Computed values

PET-OMAD-S (machine-learned potential) run on Sc₂AlN₃ [P-3m1] finished: single-crystal elastic constant C44 = 137.5 GPa, polycrystalline Poisson's ratio ν (Hill average) = 0.226, speed of sound (longitudinal, polycrystalline) = 9.853 km/s, polycrystalline shear wave velocity = 5.859 km/s, Debye temperature derived from elastic moduli = 890.7 K
mBJ run on HgPbSe2 [Pmc21] finished: electron effective mass = 0.58 m₀
LDA run on HfVPt₂ [Imma] (remark: doubtful: it includes the strain energy of another functional's geometry) finished: alloy formation enthalpy from the P4/nmm parent compounds HfPt and VPt = 50.82 meV/atom
r2SCAN run on Pt3CdAg [P2/m] finished: calculated bandgap = 0.00 eV